First-principles data

| Crystal | Case | Functional | Remark | Result |
|---|---|---|---|---|
| hydroxylated (101) surface of α-cristobalite SiO$_2$, 4.9 OH nm⁻², all single silanols | reaction O-H* + PO(OMe)3 → O-PO(OMe)2* + MeOH (first ligand exchange), 1.63 nm² surface cell | ωB97M-V//r²SCAN+rVV10 with a CCSD(T) cluster correction | not checked against measurements | binding energy before reaction (negative if bound) -1.19 eV; overall reaction energy, from separated reactants to separated products -0.66 eV; reaction energy from separated reactants to adsorbed products, before desorption -1.11 eV; energy of desorption of the gaseous product 0.45 eV |
| otherwise H-covered Si(001) with a (2×1) reconstruction | reaction SiH2Cl2(g) → SiHCl2* + H* (dissociative adsorption) at the two atoms of one dimer (bare Si and bare Si), 2.36 nm² surface cell | HSE06-D3(BJ)//r²SCAN+rVV10 with a ωB97M-V cluster correction | not checked against measurements | binding energy before reaction (negative if bound) -0.40 eV; reaction energy relative to the separated reactants -2.54 eV |
| clean Si0.5Ge0.5(001)-2×1 | reaction GeH4(g) → GeH3* + H* (dissociative adsorption) at the two atoms of one dimer (bare Si and bare Si), 2.46 nm² cell | rev-vdW-DF2//r²SCAN+rVV10 | not checked against measurements; one random arrangement of the alloy | binding energy before reaction (negative if bound) -0.32 eV; reaction energy relative to the separated reactants -2.06 eV |
| beta-Si$_3$N$_4$ (0001) surface, 6.0 NH$_2$/nm² + 6.0 NH/nm² | reaction N-H* + CoCp2 → N-Co(C5H5)* + CpH (first ligand exchange), 1.50 nm² surface cell | RPBE//r²SCAN+rVV10 | not checked against measurements | binding energy before reaction (negative if bound) 0.30 eV; reaction energy from separated reactants to adsorbed products, before desorption 2.53 eV |
| adsorbate-free Ge(001)-(2×1) | reaction BCl3(g) → BCl2* + Cl* (dissociative adsorption; the two halves go to neighbouring atoms of two dimers in one row) at whichever two nearby dimer atoms give the lowest path (bare Ge and bare Ge), 2.56 nm² surface cell | HSE06-D3(BJ)//r²SCAN+rVV10 | not checked against measurements | binding energy before reaction (negative if bound) -1.08 eV; reaction energy relative to the separated reactants -1.37 eV |
| hydroxylated α-Al2O3(0001), with 15.3 bridging OH per nm² | reaction O-H* + ZrCp(NMe2)3 → O-Zr(C5H5)(NMe2)2* + HNMe2 (first ligand exchange), 1.37 nm² cell | rev-vdW-DF2//r²SCAN+rVV10 | not checked against measurements | binding energy before reaction (negative if bound) -0.86 eV; overall reaction energy, from separated reactants to separated products -0.57 eV; energy of reaction from isolated reactants to isolated products, at the best site identified -1.09 eV; reaction energy from separated reactants to adsorbed products, before desorption -0.13 eV |
| bare a-InGaZnO$_4$ | reaction GaMe3 → GaMe2* + Me* (dissociative adsorption), 1.16 nm² supercell | r²SCAN+rVV10 | not checked against measurements; one patch of a glass that a learned potential made | initial-state adsorption energy ΔE$_{ads}$ (negative if energetically favourable) -1.74 eV; reaction energy relative to the separated reactants -2.42 eV; reaction energy (from the separated reactants to the product, at the best site found) -2.91 eV |